{"formula": "amorphous InGaZnO4", "case": "O atom (neighbours Zn at 1.87 Å (which has 4 O), Ga at 1.89 Å (4 O), In at 2.21 Å (6 O); 2.16 Å from the defect) at an O vacancy holding two H (charge 0; as two H on metals; the missing O was bonded to 1 In and 2 Ga; nearest metals Ga at 2.0 Å, Ga at 2.0 Å, In at 2.4 Å, Zn at 2.9 Å and Zn at 3.0 Å)", "xc": "r²SCAN", "remark": "such values missed their lab check; a learned potential made the glass", "¹⁷O NMR quadrupolar coupling parameter C_Q [MHz]": 4.29, "EFG asymmetry parameter η": 0.13}